Computed values

crystal & space group & system & method & remark & result \\
\hline
tetragonal La$_{2}$Ir$_{4}$GeSi$_{3}$ & P$\bar{4}$m2 & (001) in-plane biaxial strain of -1.2% & DFT (PBEsol) & doubtful & density of states within about 0.2 eV of the Fermi level 0.579 states/eV per atom \\
V3Nb5 & P4/mmm & - & AM05 & - & density of states within about 0.2 eV of the Fermi level 1.659 states/eV per atom \\
hexagonal NbMoN$_{2}$ & P$\bar{6}$m2 & - & r2SCAN+D3(BJ) & - & density of states within about 0.2 eV of the Fermi level 0.446 states/eV per atom; mean Fermi velocity 4.877 10⁵ m/s \\
Y3Rh2Au & P4/mmm & - & r2SCAN meta-GGA & doubtful & density of states within about 0.2 eV of the Fermi level 0.508 states/eV per atom \\
rhombohedral Ag$_{2}$MoBr$_{6}$ & R$\bar{3}$ & +0.5% uniaxial deformation along [11$\bar{2}$0] & r2SCAN+rVV10 & - & density of states within about 0.2 eV of the Fermi level 0.553 states/eV per atom; spin polarisation near the Fermi level 96.34 %; largest spin moment on one atom 2.075 μB; energy relative to the unstrained cell 0.044 meV/atom; uniaxial stress, positive in tension 0.141 GPa \\
VCu8 & I4/mmm & +4.5% uniaxial strain along [001], other dimensions held & HSE06 hybrid DFT & not the ground state & density of states within about 0.2 eV of the Fermi level 0.275 states/eV per atom; spin polarisation near the Fermi level 6.34 %; largest spin moment on one atom 2.369 μB \\
tetragonal TiCr$_{5}$Ga$_{2}$ & P$\bar{4}$m2 & -1.5% uniaxial deformation along [100] & HSE06 hybrid DFT & - & density of states within about 0.2 eV of the Fermi level 0.265 states/eV per atom \\
tetragonal V$_{5}$RhCd$_{2}$ & P$\bar{4}$m2 & constrained to the V$_{5}$RhGa$_{2}$ lattice & r2SCAN meta-GGA & - & density of states within about 0.2 eV of the Fermi level 1.124 states/eV per atom \\
tetragonal Hf$_{2}$Zr$_{3}$N$_{5}$ & I4/mmm & - & SCAN & - & density of states within about 0.2 eV of the Fermi level 0.313 states/eV per atom \\
orthorhombic ZrB & Pnma & - & DFT-LDA & - & density of states within about 0.2 eV of the Fermi level 0.659 states/eV per atom \\
trigonal CrTiNbN$_{3}$ & P3m1 & +2.25% (10$\bar{1}$0) biaxial strain, out-of-plane dimension fixed & DFT (PBEsol) & - & density of states within about 0.2 eV of the Fermi level 0.404 states/eV per atom; spin polarisation near the Fermi level -6.72 %; largest spin moment on one atom 2.088 μB; energy relative to the unstrained cell 18.85 meV/atom; mean in-plane stress, positive in tension 13.79 GPa \\
CdPd2Zn & Fm-3m & - & r2SCAN meta-GGA & - & density of states within about 0.2 eV of the Fermi level 0.383 states/eV per atom; mean Fermi velocity 8.461 10⁵ m/s \\
tetragonal Ba$_{2}$FeTaO$_{6}$ & P4/mmm & (001) in-plane biaxial strain of +1.6% & r2SCAN+SOC & not the ground state & density of states within about 0.2 eV of the Fermi level 0.129 states/eV per atom; largest spin moment on one atom 4.068 μB; largest orbital moment on one atom, in size 0.027 μB \\
monoclinic InAlAsSb & P2$_{1}$/m & constrained to the InAlPSb lattice & HSE06 hybrid DFT & - & density of states within about 0.2 eV of the Fermi level 0.242 states/eV per atom \\
monoclinic Sr$_{2}$CdGeN & P2$_{1}$/m & (001) in-plane biaxial strain of -3% & vdW-DF2 & - & density of states within about 0.2 eV of the Fermi level 0.425 states/eV per atom \\
ZrNi7 & P-6m2 & on the lattice of NbNi7 & r2SCAN meta-GGA & - & density of states within about 0.2 eV of the Fermi level 1.294 states/eV per atom; spin polarisation near the Fermi level -69.20 %; shear modulus (Hill average) 67.52 GPa; Young's modulus (Hill average) 184.6 GPa; elastic constant C11 318.3 GPa; elastic constant C12 195.3 GPa \\
Re3Fe & P63/mmc & - & DFT (PBEsol) & - & density of states within about 0.2 eV of the Fermi level 1.007 states/eV per atom; spin polarisation near the Fermi level 0.72 % \\
BaPbCo2O6 & P-6m2 & spins ferromagnetic & LAK & - & density of states within about 0.2 eV of the Fermi level 0.401 states/eV per atom; spin polarisation near the Fermi level -99.97 %; largest spin moment on one atom 0.775 μB \\
Ag9Li & Pmmm & on the lattice of Ag9Cu & r2SCAN+SOC & doubtful: the k-mesh, or the interpolation on it, may be too coarse & density of states within about 0.2 eV of the Fermi level 0.249 states/eV per atom \\
WMo5 & P-3m1 & - & TM & - & density of states within about 0.2 eV of the Fermi level 0.601 states/eV per atom \\
full-Heusler ZrCo$_{2}$Ga & - & +2% (001) biaxial strain, out-of-plane dimension fixed & PBEsol+SOC & - & density of states within about 0.2 eV of the Fermi level 0.477 states/eV per atom; largest spin moment on one atom 0.581 μB; largest orbital moment on one atom, in size 0.022 μB \\
rhombohedral As$_{4}$Te$_{3}$ & R$\bar{3}$m & - & r2SCAN meta-GGA & - & density of states within about 0.2 eV of the Fermi level 0.085 states/eV per atom; shear modulus (Hill average) 21.87 GPa; Young's modulus (Hill average) 53.71 GPa; elastic constant C11 102.9 GPa; elastic constant C12 31.14 GPa; elastic constant C13 24.04 GPa \\
BaCuSO & Pmmm & +0.75% uniaxial strain along [001] & AM05 & - & density of states within about 0.2 eV of the Fermi level 0.446 states/eV per atom; mean Fermi velocity 4.138 10⁵ m/s \\
tetragonal EuCo$_{4}$P$_{3}$ & P4/mmm & (001) in-plane biaxial strain of +2% & r2SCAN meta-GGA & - & density of states within about 0.2 eV of the Fermi level 0.518 states/eV per atom; spin polarisation near the Fermi level 19.71 %; largest spin moment on one atom 6.780 μB; energy relative to the unstrained cell 10.52 meV/atom; mean in-plane stress, positive in tension 5.929 GPa \\